First-principles data

FrFeTe2 in Immm
functional: r²SCAN+rVV10
absolute local spin moment on Fe including SOC: 3.34 μ_B

monoclinic Rb2CdU2Te6 in C2/m
functional: r²SCAN+rVV10
absolute local spin moment on U including SOC: 2.08 μ_B

tetragonal LiTlCoF6 in P4_2nm
functional: r²SCAN+U
absolute local spin moment on Co including SOC: 2.64 μ_B

monoclinic ScTi2Te4 in C2/m
functional: r²SCAN+rVV10
absolute local spin moment on Ti including SOC: 1.11 μ_B

CsCuAm2S4 in Cmcm
functional: r²SCAN+rVV10
absolute local spin moment on Cu including SOC: 0.14 μ_B
absolute local spin moment on Am including SOC: 5.71 μ_B
total spin moment (SOC included): 11.70 μB per formula unit

monoclinic YbDS in C2/m
functional: r2SCAN
absolute local spin moment on Yb including SOC: 0.87 μ_B

Pd2Pt9Ag in P4/mmm
functional: r2SCAN
absolute local spin moment on Pd including SOC: 0.00 μ_B
absolute local spin moment on Pt including SOC: 0.00 μ_B
total spin moment (SOC included): 0.00 μB per formula unit

FePt2Cu in P4/mmm
functional: r2SCAN
absolute local spin moment on Fe including SOC: 3.33 μ_B
absolute local spin moment on Pt including SOC: 0.28 μ_B
total spin moment (SOC included): 3.79 μB per formula unit

rhombohedral Mn2AuC in R-3m
functional: r2SCAN
absolute local spin moment on Mn including SOC: 2.75 μ_B
absolute local spin moment on C including SOC: 0.32 μ_B

monoclinic Li3Pa2USe6 in C2/m
functional: r2SCAN
absolute local spin moment on Pa including SOC: 1.25 μ_B
absolute local spin moment on U including SOC: 2.44 μ_B

orthorhombic GdAsTe in Pnma
functional: r²SCAN+rVV10
absolute local spin moment on Gd including SOC: 7.02 μ_B

rhombohedral Cs3Ce3PuSe8 in R-3m
functional: r²SCAN+rVV10
absolute local spin moment on Ce including SOC: 0.80 μ_B
absolute local spin moment on Pu including SOC: 4.43 μ_B
total spin moment (SOC included): 6.82 μB per formula unit

cubic UCu5 in F-43m
functional: r2SCAN
absolute local spin moment on U including SOC: 1.97 μ_B

monoclinic HfVTe4 in P2/m
functional: r²SCAN+rVV10
absolute local spin moment on V including SOC: 1.78 μ_B
total spin moment (SOC included): 1.58 μB per formula unit

trigonal MnPoI6 in P-31m
functional: r²SCAN+U+rVV10
absolute local spin moment on Mn including SOC: 4.63 μ_B

tetragonal Rb2PaPuO6 in P4/mmm
functional: r²SCAN+U
absolute local spin moment on Pu including SOC: 2.62 μ_B